Calculated properties

With ωB97X-D3(BJ), we obtain for the protonolysis reaction MoF6(g) + CH3SH(g) → Mo(CH3S)F5(g) + HF(g) a bond length r(Mo–F) (reactant 1, reacting bond) of 1.82 Å, a first-reactant Mayer bond order for the Mo–F bond that undergoes reaction of 0.97, a net charge on the Mo atom in reactant 1 by Hirshfeld partitioning of 1.15 e, a R_H–S (reacting bond in reactant 2) of 1.34 Å and a MBO of the reacting H–S bond in reactant 2 of 0.98.